Simulation summary

| formula | symmetry | case | expt. | method | result |
|---|---|---|---|---|---|
| La2SbO5 | P-1 | - | - | r2SCAN+rVV10 | mass density 6.17 g cm⁻³; energy above the convex hull of competing phases 84 meV/atom; E_coh 6.16 eV atom⁻¹ |
| potassium fluoride (KF) | Amm2 | - | KF (Fm-3m): density = 2.5 g/cm³ (specific gravity), cohesive energy = 3.77 eV per atom | DFT (r2SCAN) | mass density 1.66 g cm⁻³; E_coh 3.56 eV atom⁻¹ |
| InSnSiSb | Pc | - | - | r2SCAN+rVV10 | mass density 5.11 g cm⁻³; energy above the convex hull of competing phases 49 meV/atom; E_coh 3.48 eV atom⁻¹ |
| ScAs3Se6 | Pmn21 | - | - | r2SCAN+rVV10 | mass density 4.87 g cm⁻³; energy above the convex hull of competing phases 33 meV/atom; E_coh 3.52 eV atom⁻¹ |
| NiHf2O6 | P212121 | - | - | r2SCAN+U | mass density 8.52 g cm⁻³; energy above the convex hull of competing phases 123 meV/atom |
| Ga3VO6 | R3 | - | - | r2SCAN+U | mass density 6.03 g cm⁻³; energy above the convex hull of competing phases 35 meV/atom |
| Cu15Ga2Sb3 | P3 | no spin | - | r2SCAN+rVV10 | mass density 7.52 g cm⁻³; E_coh 3.76 eV atom⁻¹; density of states at the Fermi energy 0.301 per eV per atom |
| CaZn3Fe8O16 | C2 | - | - | r2SCAN+U | mass density 5.05 g cm⁻³; energy above the convex hull of competing phases 28 meV/atom |
| Hf5Ti12Pd6Cu2 | I4/mmm | - | - | DFT-PBEsol | mass density 9.03 g cm⁻³; energy above the convex hull of competing phases 32 meV/atom; density of states at the Fermi energy 0.72 per eV per atom |
| BaVC | P4/nmm | - | - | DFT (r2SCAN) | mass density 4.17 g cm⁻³; energy above the convex hull of competing phases 110 meV/atom; E_coh 5.08 eV atom⁻¹; density of states at the Fermi energy 0.34 per eV per atom |
| titanium(IV) carbonate (Ti(CO3)2) | I-42d | - | - | r2SCAN+rVV10 | mass density 2.61 g cm⁻³; energy above the convex hull of competing phases 144 meV/atom; E_coh 6.06 eV atom⁻¹ |
| TiRu3B2 | Pmm2 | - | - | DFT (r2SCAN) | mass density 9.19 g cm⁻³; energy above the convex hull of competing phases 106 meV/atom; E_coh 6.44 eV atom⁻¹; density of states at the Fermi energy 0.51 per eV per atom |
| HfSnWSe6 | P1 | - | - | r2SCAN+rVV10 | mass density 7.10 g cm⁻³; energy above the convex hull of competing phases 34 meV/atom; E_coh 4.70 eV atom⁻¹; density of states at the Fermi energy 0.06 per eV per atom |
| WBi3 | Pmma | - | - | r2SCAN+rVV10 | mass density 11.54 g cm⁻³; energy above the convex hull of competing phases 81 meV/atom; E_coh 3.93 eV atom⁻¹; density of states at the Fermi energy 0.48 per eV per atom |
| BeSi2Sb2 | I41/amd | - | - | r2SCAN+rVV10 | mass density 4.40 g cm⁻³; energy above the convex hull of competing phases 46 meV/atom; E_coh 3.78 eV atom⁻¹ |
| OsGaAl | Fdd2 | - | - | DFT (r2SCAN) | mass density 11.42 g cm⁻³; energy above the convex hull of competing phases 22 meV/atom; E_coh 5.25 eV atom⁻¹ |
| SrNbVO6 | P21/c | - | - | DFT (r2SCAN) | mass density 4.35 g cm⁻³; energy above the convex hull of competing phases 0 meV/atom; E_coh 6.31 eV atom⁻¹ |
| MoTe | C2/m | - | - | r2SCAN+rVV10 | mass density 7.04 g cm⁻³; energy above the convex hull of competing phases 4 meV/atom; E_coh 4.50 eV atom⁻¹; density of states at the Fermi energy 0.36 per eV per atom |
| Mg3ZnS4 | P-43m | - | - | DFT (r2SCAN) | mass density 2.53 g cm⁻³; energy above the convex hull of competing phases 35 meV/atom; E_coh 3.77 eV atom⁻¹ |
| SrNbWO6 | P4/nmm | - | - | DFT (r2SCAN) | mass density 6.33 g cm⁻³; energy above the convex hull of competing phases 39 meV/atom; E_coh 6.53 eV atom⁻¹; density of states at the Fermi energy 0.22 per eV per atom |
| MgHf2Ta2C2 | P63/mmc | - | - | DFT (r2SCAN) | mass density 11.44 g cm⁻³; energy above the convex hull of competing phases 122 meV/atom; E_coh 7.04 eV atom⁻¹; density of states at the Fermi energy 0.36 per eV per atom |
| Co2Si | I4/mcm | - | Co2Si (C37, Pnma): density = 7.28 g/cm³ | DFT (r2SCAN) | mass density 7.36 g cm⁻³; E_coh 4.86 eV atom⁻¹; density of states at the Fermi energy 0.275 per eV per atom |
| YAl4N5 | P21 | - | - | DFT (r2SCAN) | mass density 3.87 g cm⁻³; energy above the convex hull of competing phases 55 meV/atom; E_coh 5.89 eV atom⁻¹ |
| MoNi4P | C2/m | - | - | DFT (r2SCAN) | mass density 8.79 g cm⁻³; energy above the convex hull of competing phases 72 meV/atom; E_coh 4.85 eV atom⁻¹; density of states at the Fermi energy 0.74 per eV per atom |
| V3As2Se3 | Cm | - | - | r2SCAN+rVV10 | mass density 6.04 g cm⁻³; energy above the convex hull of competing phases 119 meV/atom; E_coh 4.33 eV atom⁻¹; density of states at the Fermi energy 0.34 per eV per atom |
| Mg3GeO5 | R-3m | - | - | DFT (r2SCAN) | mass density 4.18 g cm⁻³; energy above the convex hull of competing phases -4 meV/atom; E_coh 5.24 eV atom⁻¹ |
| Lu2VO5 | P212121 | - | - | r2SCAN+U | mass density 8.23 g cm⁻³; energy above the convex hull of competing phases 41 meV/atom |
| V3Ge2 | P4/mbm | no spin | - | DFT (r2SCAN) | mass density 7.09 g cm⁻³; E_coh 4.62 eV atom⁻¹; density of states at the Fermi energy 0.829 per eV per atom |
| InAlSe3 | P61 | - | - | r2SCAN+rVV10 | mass density 4.74 g cm⁻³; E_coh 3.75 eV atom⁻¹ |
| MnHf2S4 | Fd-3m | - | - | DFT (r2SCAN) | mass density 6.23 g cm⁻³; energy above the convex hull of competing phases 54 meV/atom; E_coh 5.49 eV atom⁻¹; density of states at the Fermi energy 0.51 per eV per atom |
| Ba2As | I41/amd | - | - | DFT (r2SCAN) | mass density 3.79 g cm⁻³; E_coh 3.38 eV atom⁻¹; density of states at the Fermi energy 0.302 per eV per atom |
| Y3AlN4 | Pca21 | - | - | DFT (r2SCAN) | mass density 5.25 g cm⁻³; energy above the convex hull of competing phases 91 meV/atom; E_coh 6.17 eV atom⁻¹ |